reaction Al(N(CH3)2)* + H* → Al* + HN(CH3)2* on Al-terminated RuAl(100); rev-vdW-DF2 (remark: this method puts whole depositions too far uphill); reaction energy for separately adsorbed reactants and products 0.54 eV
Co(CH2CHCH2)(CO)3 + HCOOH → Co(HCOO)(CO)3 + CH3CHCH2 (gas-phase protonolysis); transition-state theory with Eckart tunneling on r2SCAN-D4//ωB97X-D3(BJ) (remark: the same calculation in ωB97M-V missed its lab check on rates; needs a change of spin, so may be far slower); common logarithm of the limiting high-pressure second-order rate constant in cm³/(molecule·s) at 100 °C via the triplet pathway -31.4; common logarithm of the limiting high-pressure second-order rate constant in cm³/(molecule·s) at 200 °C via the triplet pathway -27.5; common logarithm of the limiting high-pressure second-order rate constant in cm³/(molecule·s) at 300 °C via the triplet pathway -24.8; common logarithm of the limiting high-pressure second-order rate constant in cm³/(molecule·s) at 400 °C via the triplet pathway -23.0
HfSiO4 (hafnium(IV) silicate) (space group I41/amd, tetragonal), V_Si, charge +1, spin 3/2, about Cs symmetry, nucleus: Hf with 8 O at 2.11 to 2.22 Å, 4.63 Å from the atom with the most spin; r2SCAN on HSE06 geometries (remark: this charge is never the stable one; a lower, rearranged state exists; the state is in doubt; the ground state is unsure); local spin population from Voronoi analysis -0.012 electrons
amorphous InGaZnO4 of low density (5.24 g/cm³), O atom (bonded to 1 In, 1 Ga and 2 Zn; 1.93 Å from the defect) at an O vacancy (charge +2; the missing O was bonded to 1 Ga and 3 Zn; nearest metals Zn at 1.8 Å, Ga at 2.0 Å, Zn at 2.8 Å, Zn at 2.8 Å and In at 3.5 Å); HSE06 on r2SCAN geometries (remark: such values missed their lab check; a learned potential made the glass; includes a lasting rearrangement of the glass); ¹⁷O quadrupole coupling constant (C_Q) 4.50 MHz
the reaction Mo(CH3C(CH2)(CH3)N)* → Mo* + CH3C(CH2)(CH3)N* on Si-terminated tetragonal MoSi2(112); r2SCAN+rVV10//rev-vdW-DF2 (remark: this method puts whole depositions too far uphill; the surface itself rearranges); reaction energy for separately adsorbed reactants and products -0.14 eV
free-standing rock-salt (Fm-3m) MgO(100) slab with 8 cation layers, 2×2 in-plane cell, uptake of 5 H2O per face per 35 Å²; r2SCAN+rVV10 (remark: not checked against measurements); surface stress fxx (x along the 5.92 Å cell edge, tensile > 0) 0.83 N/m; transverse surface stress (90° to the 5.92 Å cell axis, tensile > 0) 0.83 N/m; absolute in-plane shear surface stress parallel to the 5.92 Å cell edge 0.16 N/m
W2C (space group P-31m), Ni on C's site, the lowest of the inequivalent sites; RPBE on r2SCAN geometries (remark: not checked against measurements); Ni impurity formation energy, referenced to bulk Ni and diamond 3.51 eV
first transition state in the aqueous cleavage of the Si-O bond of Si(OH)3-OSO2OH (a cluster model of SiO2 in sulfuric acid) by OH⁻, 3 further explicit waters, etchant at 1 mol/L, associative path; at this point: Si-O forms; B3LYP-D4/C-PCM; internuclear distance of the scissile Si–O bond to the leaving group 1.729 Å; magnitude of the imaginary wavenumber 143 cm^-1; r(Si–O, forming) 2.308 Å; angle between the forming bond and the leaving-group bond 176 deg
gaseous RhOF2, name: difluorooxorhodium; ωB97M-V//ωB97X-D3(BJ); rhodium 4d content of the orbital containing the added electron in the relaxed negative ion 53 %; oxygen 2p content of the orbital containing the added electron in the relaxed negative ion 27 %; fluorine 2p content of the orbital containing the added electron in the relaxed negative ion 14 %; rhodium 5s content of the orbital containing the added electron in the relaxed negative ion 4 %; root-mean-square (RMS) radius of the orbital occupied by the extra electron in the geometry-optimized anion 1.4 Å
W/W via interface, bcc (001) on both sides, with 8.3 Cl atoms/nm² at the interface, stack order bottom → top, close-packed rows ∥; PBEsol + Landauer transport (remark: the same calculation in r2SCAN missed its lab check on sharp joins of pure metals; an idealized interface); AR 1.71 fΩ m²; average electron reflection coefficient 62.1 %; Landauer conductance per unit area 0.3634 ×10¹⁵ S/m²
otherwise Cl-terminated Si(001)-(2×1), reaction Si2H6(g) → Si2H5* + H* (dissociative adsorption) at the two atoms of one dimer (bare Si and bare Si), in-plane supercell area 2.36 nm²; transition-state theory on HSE06-D3(BJ)//r2SCAN+rVV10 (remark: r2SCAN+rVV10 missed its lab check on barriers); log10(rate/s⁻¹) per free site from the gas at 1 Torr, 600 °C 4.7; log10(rate/s⁻¹) per free site from the gas at 1 Torr, 800 °C 4.2; log10(rate/s⁻¹) per free site from the gas at 1 Torr, 1000 °C 3.8; log10[k(400 °C)/s⁻¹], starting from the adsorbed state 10.7; log10[k(600 °C)/s⁻¹], starting from the adsorbed state 11.1; log10[k(800 °C)/s⁻¹], starting from the adsorbed state 11.3
CH2CNH adsorbed on Si-terminated NiSi2(111); rev-vdW-DF2 (remark: this method missed its lab check on binding energies); harmonic Gibbs free energy of adsorption at 10 Pa and 200 °C -0.58 eV; harmonic Gibbs free energy of adsorption at 10 Pa and 300 °C -0.29 eV; harmonic Gibbs free energy of adsorption at 10 Pa and 400 °C 0.00 eV
the reaction Ni(iPr-dad)2* → Ni(CH3CH(CH3)NCHCHNC(CH3)CH3)(iPr-dad)* + H* on Al/Ni-terminated NiAl(110) precovered with 12.2 Al per nm², 1.64 nm² cell, iPr-dad: 1,4-diisopropyl-1,4-diazabutadiene; harmonic transition-state theory on RPBE//rev-vdW-DF2 (remark: may be too fast, as any rise to the separated fragments isn't counted); reactive sticking coefficient at 300 °C (log10) -16.7
amorphous Al2O3 between Mo(110) electrodes with 6.2 more O per nm², Mo atom (bonded to 9 Mo at 2.59 to 3.14 Å; in the electrode's outer plane) in a stack; r2SCAN (remark: one small model of the interface; the stack has a lower, rebuilt form); ground-state QTAIM charge of Mo 0.02 e
hydroxylated α-Al2O3(0001) (15.3 bridging OH/nm²), F atom (bonded to P) of intact adsorbed PF5, adsorbate coverage of 0.73 per nm²; HSE06 ΔSCF on r2SCAN+rVV10 geometries (remark: not checked against measurements; at best metastable, as a reacted form is lower; a bond of the surface opens); F 1s XPS chemical shift with respect to the F atom of gas-phase PF5 that is bound to P and lies 1.54 Å from its non-hydrogen neighbour -4.45 eV
the gas-phase reaction HfCp2(OiPr)2 → HfCp2(OH)(OiPr) + propene; PBE0-D3(BJ); absolute wavenumber of the transition state's imaginary normal mode 1806 cm^-1; r‡(C···H), breaking 1.460 Å; r‡(O···C), breaking 1.797 Å; forming O-H bond length in the transition state 1.188 Å
YAl3N4 (space group Cm), Ru on Al's site, an ordered alloy, on the 2a site with 4 N neighbours at a mean 1.95 Å, with the pure elements as reservoirs; HSE06 (remark: a hybrid suits this metal reservoir poorly; not checked against measurements); defect formation energy at the valence band maximum (q = -1) 7.48 eV; defect formation energy at the valence band maximum (q = -2) 10.88 eV
Hf-substituted Ruddlesden-Popper Sr4Ti3O10 (1 Hf on Ti sites per 2 f.u.), relaxed to zero stress, C2/m symmetry; r2SCAN+rVV10 (remark: not checked against measurements); computed E_gap 2.34 eV
the reaction CH3CHCH2* → CH2CHCH2* + H* on Al-terminated θ-CuAl2(001); harmonic transition-state theory on r2SCAN+rVV10//rev-vdW-DF2 (remark: the same calculation in rev-vdW-DF2 missed its lab check on barriers); log10 of the rate constant of the forward reaction in s⁻¹ at 200 °C -2.5; log10 of the rate constant of the forward reaction in s⁻¹ at 300 °C 0.2; log10 of the rate constant of the forward reaction in s⁻¹ at 400 °C 2.1; log10 of the reverse rate constant in s⁻¹ at 300 °C, per site at unit coverages 2.8; reactive sticking coefficient at 300 °C (log10) -6.2
aqueous In-N bond-breaking reaction between H3PO4 and the [In(OH)3-NH2]⁻ cluster model of InN in caustic solution, 3 added explicit waters, c(etchant) = 1 mol/L, via initial addition of the new group to the metal; ωB97M-V/C-PCM//B3LYP-D4 (remark: this method missed its lab check; includes the metal's uptake of water; the metal may hold too few waters); free energy of the pre-reaction complex with respect to the isolated reactants at 25 °C -118.2 kJ mol⁻¹; Gibbs energy of activation Δ‡G for TS1 measured from the isolated reactants (formation of the In-O bond, 25 °C) -111.9 kJ mol⁻¹; Gibbs free energy of the intermediate (bond intact, new non-water ligand on the metal) relative to the separated reactants at 25 °C -142.4 kJ mol⁻¹; ΔG of TS2 vs. separated reactants (In–N cleavage, 25 °C) -93.1 kJ mol⁻¹; ΔG of the product complex vs. separated reactants (25 °C) -109.6 kJ mol⁻¹
WO2Cl2(g) + 2 SiCl4(g) + 7 H2(g) → WSi2(s) + 10 HCl(g) + 2 H2O(g); ωB97M-V with measured sublimation enthalpies and rev-vdW-DF2's formation energy of the solid (remark: this method missed its lab check); ΔrH(298 K) 4.91 eV
polar orthorhombic HfO2 (space group 29) with cation-site Gd at 6.25% and compensating O vacancies on 1.56% of the O sublattice, (001)-oriented film, ε = +2% (biaxial), one Hf30Gd2O63 special quasirandom structure, monodomain, x1 along the long cell axis, x3 along P referenced to fluorite; LDA (remark: not checked against measurements); stiffness matrix element C11 312 GPa; stiffness matrix element C22 372 GPa; stiffness matrix element C33 349 GPa; stiffness matrix element C23 116 GPa; stiffness matrix element C13 98 GPa; stiffness matrix element C12 107 GPa
dissociation of adsorbed H2 into 2 adsorbed H atoms on Rh(111) at an EtCp coverage of 2.5 nm⁻², slab cell with a surface area of 1.57 nm²; optB88-vdW//rev-vdW-DF2 (remark: not checked against measurements; an adsorbed state may be short-lived; it may split as it lands); reaction energy for separately adsorbed reactants and products -0.61 eV
Mo(321): SiH2OC(CH3)(CHC(CH3)(O))* -> SiHOC(CH3)(CHC(CH3)(O))* + H*; optB88-vdW//rev-vdW-DF2 (remark: not checked against measurements); reaction energy for separately adsorbed reactants and products -0.49 eV